* monoclinic NbS₄Se₂Ta₂ in Cm: r2SCAN+rVV10 nearest-neighbour bond length d(Ta–S) 2.46 Å, nearest-neighbour bond length d(Nb–S) 2.48 Å, nearest-neighbour bond length d(Ta–Se) 2.60 Å
* LiGa(NH2)4 in P21/c: r2SCAN+rVV10 nearest-neighbour bond length d(N–H) 1.02 Å, nearest-neighbour bond length d(Ga–N) 1.92 Å, nearest-neighbour bond length d(Li–N) 2.07 Å
* tetragonal MnRu₄Ta₅ in P4/mmm: DFT (r2SCAN) nearest-neighbour bond length d(Ta–Mn) 2.64 Å, nearest-neighbour bond length d(Ta–Ru) 2.68 Å
* hexagonal O₆Ru₂Sr in P6₃/mcm: DFT (r2SCAN) nearest-neighbour bond length d(Ru–O) 1.94 Å, nearest-neighbour bond length d(Sr–O) 2.53 Å
* NbTeSeI2 in C2/m: r2SCAN+rVV10 nearest-neighbour bond length d(Te–Se) 2.47 Å, nearest-neighbour bond length d(Nb–Se) 2.62 Å, nearest-neighbour bond length d(Nb–I) 2.99 Å
* rhombohedral Cr₃Te₈Ti in R-3m: r2SCAN+rVV10 nearest-neighbour bond length d(Cr–Te) 2.70 Å, nearest-neighbour bond length d(Ti–Te) 2.75 Å
* tetragonal AlRh₄TiZn₂ in P4/mmm: DFT (r2SCAN) nearest-neighbour bond length d(Rh–Al) 2.58 Å, nearest-neighbour bond length d(Rh–Zn) 2.58 Å, nearest-neighbour bond length d(Ti–Rh) 2.61 Å
* double perovskite Ba2YSbO6 in Fm-3m: DFT (r2SCAN) nearest-neighbour bond length d(Sb–O) 1.99 Å, nearest-neighbour bond length d(Y–O) 2.23 Å, nearest-neighbour bond length d(Ba–O) 2.98 Å
* eta-N₃Ta₂: DFT (r2SCAN) nearest-neighbour bond length d(Ta–N) 2.09 Å
* tetragonal As₂BaGe₂ in P4₂mc: r2SCAN+rVV10 nearest-neighbour bond length d(Ge–As) 2.42 Å, nearest-neighbour bond length d(Ba–As) 3.38 Å
* cubic CaMo₂O₄ in Fd-3m: r2SCAN+U nearest-neighbour bond length d(Mo–O) 2.15 Å, nearest-neighbour bond length d(Ca–O) 2.23 Å
* cubic NbO₇V₂ in Pa-3: DFT (r2SCAN) nearest-neighbour bond length d(V–O) 1.71 Å, nearest-neighbour bond length d(Nb–O) 1.98 Å
* orthorhombic BaCu₂O₃ in Cmmm: DFT (r2SCAN) nearest-neighbour bond length d(Cu–O) 1.88 Å, nearest-neighbour bond length d(Ba–O) 2.78 Å
* monoclinic COZr₂ in C2/c: DFT (r2SCAN) nearest-neighbour bond length d(Zr–C) 2.24 Å, nearest-neighbour bond length d(Zr–O) 2.31 Å
* ZrAuGa in P63/mmc: DFT (r2SCAN) nearest-neighbour bond length d(Au–Ga) 2.56 Å, nearest-neighbour bond length d(Zr–Au) 3.02 Å
* rhombohedral InScSe₂ in R3m: r2SCAN+rVV10 nearest-neighbour bond length d(Sc–Se) 2.71 Å, nearest-neighbour bond length d(In–Se) 3.21 Å